Calculated properties

crystal  symmetry  method  remark  result
LaAg$_{4}$Si$_{2}$ (lanthanum silver silicide)  I4/mmm  r2SCAN meta-GGA  -  average DOS within approximately ±0.2 eV of the Fermi level 0.317 states/eV per atom
ordered AgMg$_{0.5}$Zn$_{0.5}$As  P-4m2  PET-OMat-S (machine-learned potential)  without LO-TO splitting  highest phonon wavenumber at q = 0 (without LO–TO splitting) 218 cm⁻¹